With LAK on r²SCAN geometries, we obtain for the 24 In atoms in amorphous InGaZnO4 of low density (5.53 g/cm³) (defect-free, quenched sample 3) (remark: such values missed their lab check, which had only other elements; a learned potential made the glass) a mean size of the quadrupole coupling C_Q of ¹¹⁵In (over all) of 186 MHz, a mean size of the quadrupole coupling C_Q of ¹¹⁵In (over the 9 bonded to 5 O) of 214 MHz and a mean size of the quadrupole coupling C_Q of ¹¹⁵In (over the 13 bonded to 6 O) of 169 MHz.